First-principles data

Formula  Space group  Functional  Shortest C–X distance (X in the first shell) [angstrom]  Longest C bond length in the first coordination shell [angstrom]
Ta2Mo4C3  C2/m  r²SCAN  2.109  2.165
CBr3F3Ge  C2/m  HSE06+D3  1.341  1.347